| formula | space group | method | result |
|---|---|---|---|
| C20H28N2O4 | P-1, no. 2 | DFT-HSE06 | theoretical least direct gap 3.70 eV; theoretical band gap with spin-orbit coupling 3.55 eV |
| C12H10BiI3N2 | P-1, no. 2 | r²SCAN+rVV10 | mean Bader basin volume (N) 14.7 Å³; mean Bader basin volume (H) 6.3 Å³; mean Bader basin volume (C) 10.9 Å³; mean Bader basin volume (Bi) 23.5 Å³; mean Bader basin volume (I) 50.9 Å³ |
| Ag3Bi3InSe8 | R-3m, no. 166 | r²SCAN+rVV10 | unscreened plasma energy of free electrons 2.88 eV; least unscreened plasma energy over polarisations 2.62 eV; lowest plasmon 15.78 eV; sunlight absorbed by an opaque piece 55 %; daylight through a 10 nm film 17 %; width of hyperbolic range 0.00 eV |
| Mn3P4V | Pm, no. 6 | DFT-r2SCAN | mean Bader basin volume (V) 9.3 Å³; mean Bader basin volume (Mn) 9.8 Å³; mean Bader basin volume (P) 16.9 Å³ |